Computed values

Crystal & System & Method & Remark & IR band intensity per simulation cell (electric field along the surface normal) [km/mol] \\
\hline
hydroxylated (101) face of α-cristobalite SiO$_{2}$ with 4.9 OH nm⁻² present as single silanols & band of the Mo-O stretch of O bonded to Mo and Si (mixed with the Si-O stretch of O bonded to Mo and Si; one mode per cell) at the reacting site after the step O-MoCl4* + SiH4 → O-MoHCl3* + SiH3Cl (earlier: MoCl5 binds at O-H and loses Cl as HCl), 1.6 nm² per periodic cell & DFT (PBEsol) & not checked against measurements; the product may have lower forms & 440 \\
otherwise H-covered Si(110) & band of the bend of SiH bonded to Ge and two Si (2 modes per cell) beside the reacting site before the step Si2H6(g) → Si2H5* + H* (at two bonded surface atoms (bare Si and bare Ge)), 1.3 nm² cell & r2SCAN+rVV10 & not checked against measurements & 1.3 \\